First-principles data

r2SCAN ΔSCF on r2SCAN+rVV10 geometries gives a C atom (in C6H16NSi; bonded to 3 H and C; one of 2 alike) of the adsorbed product of the step O-H* + SiMe3(NEt2) → O-SiMe2(NEt2)* + CH4 on α-cristobalite SiO2(101) with 4.9 single silanols per nm² (coverage 0.61 per nm²) (remark: not checked against measurements; the product may have lower forms) a core-level C 1s binding-energy shift (relative to C bonded to 3 H and C in gaseous SiMe3(NEt2)) of 0.10 eV.

DFT-PBEsol gives randomly distributed B interstitials in RuAl (ruthenium monoaluminide) (Pm-3m) (11.8 for every 100 atomic sites of the perfect crystal) a density of states at the Fermi level of 0.25 states/(eV atom).

PBEsol on HSE06 geometries gives Cr_{B} in BN (boron nitride) (F-43m) (charge -2, spin 5/2, about Td symmetry, nucleus: Cr with 4 N at 1.88 Å, part of the defect and with the most spin) (remark: not checked against measurements) a ⁵³Cr quadrupole coupling constant of 0.00 MHz.

r2SCAN on HSE06 geometries gives a F_{O}-Li_{Ga} pair in β-gallium sesquioxide (charge +2, spin 3/2, on the Ga site with 4 O at a mean 1.84 Å and the O site with 4 Ga at a mean 2.01 Å, about Cs symmetry, nucleus: Ga with 4 O at 1.82 to 1.89 Å, 3.55 Å from the atom with the most spin, mean of 2 alike) (remark: the ground state is unsure) a nuclear quadrupole coupling constant (NQCC) of gallium-69 of 22.6 MHz and an integrated spin magnetization in the atom's Voronoi volume of -0.007 electrons.

ωB97M-V//ωB97X-D3(BJ) gives the protolytic ligand substitution of Co(CH₂CHCH₂)(CO)₃(g) with HN(CH₃)₂(g) that produces Co(N(CH₃)₂)(CO)₃(g) and releases CH₃CHCH₂(g) (remark: this method missed its lab check on transition metals' reaction enthalpies; a ground state's spin is unsure) an enthalpy change of the reaction at 298 K of 53.0 kJ mol⁻¹, a ΔG of reaction at 100 °C and 1 bar of 34.4 kJ mol⁻¹, a ΔG of reaction at 200 °C and 1 bar of 30.0 kJ mol⁻¹, a ΔG of reaction at 300 °C and 1 bar of 25.6 kJ mol⁻¹ and a ΔG of reaction at 400 °C and 1 bar of 21.2 kJ mol⁻¹.

DFT-HSE06 gives an added O atom (bonded to 2 Si at 1.61 to 1.62 Å with an angle of 162°; 2.0 Å into the Si from the interface) at interstitial O (charge 0; 2.0 Å into the Si from the interface) in a stack of SiO₂ film on the Si(110) substrate (remark: one small model of the interface) an O IAO charge (ground state) of -0.92 e.

DFT-r2SCAN gives Ni diffusion by exchange with a vacancy in AuAl₂ (gold dialuminide) (Fm-3m) (substituting for Al, as a complex with a vacant Al site) a q_Bader(Ni) at the transition state of -0.44 e, a μ(Ni) at the transition state of 0 Bohr magnetons, a defect relaxation volume in the saddle-point configuration of -6.6 Å³, a minimum Ni-Al distance at the transition state of 2.58 Å and a minimum Ni-Au distance at the transition state of 2.86 Å.

r2SCAN ΔSCF on r2SCAN+rVV10 geometries predicts that a surface O atom (bonded to Hf, and to Si of the adsorbate; level with the adsorbate-free surface's top heavy atom) beside the adsorbed product of the step O-SiH2(NHtBu)* + H2O → O-SiH2(OH)* + tBuNH2 (earlier: SiH2(NHtBu)2 binds at O-H and loses NHtBu as tBuNH2) on hydroxylated monoclinic HfO2(-111), with 2.3 terminal OH and 2.3 bridging OH per nm² (coverage 0.76 per nm²) (remark: its lab check passed, but had no case like this; the product may have lower forms) has an O 1s core-level binding energy (CLBE, from the surface's pre-adsorption vacuum level, aligned to one measured peak) of 535.36 eV, an O 1s binding energy shift relative to the substrate peak of 0.15 eV, an O 1s BE shift from the substrate line (initial-state part only) of -0.49 eV and a ΔBE_final(O 1s) vs. substrate peak of 0.64 eV.

rev-vdW-DF2 gives CF₃CO on the (111) surface of iridium precovered with 2.9 iodine atoms per nm² (A = 1.03 nm²) a net Bader charge of the adsorbate of -0.68 e, a work function shift upon adsorption of 0.40 eV and a maximum harmonic vibrational wavenumber of the adsorbate of 1163 cm-1.

RPBE on r2SCAN geometries predicts that Sb on Al's site in Ti2AlN (P63/mmc) (remark: not checked against measurements) has a solution energy of Sb relative to bulk Sb and bulk Al of 0.16 eV.

r2SCAN+rVV10 gives a top Cu atom (originally bonded to 3 O) carrying 2 Cl and 1 TMEDA (the surface has 2 H on its O atoms; TMEDA = tetramethylethylenediamine) on bare (111) facet of CuO (cell area 1.39 nm²) (remark: a state may be metastable; another spin state is close in energy; r2SCAN+rVV10 distorts this crystal's cell) an atomic charge of Cu from Bader analysis of 0.74 e, a sum of the Bader charges of the ligands of -0.99 e, a displacement of the Cu atom toward the vacuum of 2.52 Å and a residual coordination number of the Cu atom to the surface of 0.

HSE06 on r2SCAN+rVV10 geometries gives Y-substituted AlN in the layered hexagonal phase, kept flat, with Y at 33.3% cation-site occupancy (lattice-matched in plane to wurtzite (0001), biaxially strained by 0%, one SQS supercell (Al₃₂Y₁₆N₄₈)) (remark: not checked against measurements) a ΔE relative to the wurtzite film of 325.7 meV per formula unit.